Calculated properties

We ran r2SCAN+rVV10 on MgLiCl2Br [P2_1/m, no. 11] and found that its electron effective mass m* is 0.38 m_0.
We ran optB88-vdW on a neutral Au vacancy in Pd5Au2Ag [Pbam] (32-atom cell, from the pure elements) (remark: doubtful: it includes the strain energy of another functional's geometry) and found that its formation energy E_f is 1.39 eV.